First-principles data

Crystal; Case; Theory; Remark; Quadrupole coupling C_Q of ¹⁷O [MHz]; Field-gradient asymmetry η
amorphous InGaZnO4; "O atom (neighbours Ga at 1.93 Å (which has 5 O), Zn at 2.15 Å (4 O), In at 2.23 Å (6 O), In at 2.23 Å (4 O); 2.47 Å from the defect) at an O vacancy (charge +2; the missing O was bonded to 1 In, 1 Ga and 1 Zn; nearest metals Ga at 2.1 Å, Zn at 2.1 Å, In at 2.5 Å, Ga at 3.0 Å and Zn at 3.4 Å)"; LAK on r²SCAN geometries; "such values missed their lab check; a learned potential made the glass"; 2.91; 0.44